Computed values

With r2SCAN meta-GGA, we obtain for monoclinic ordered NiSi<sub>0.75</sub>Ge<sub>0.25</sub> in Pm, No. 6 (remark: doubtful: it includes the strain energy of another functional's geometry) an E<sub>mix</sub> (ref. NiGe and NiSi, both Pnma) of 9.017 meV atom⁻¹.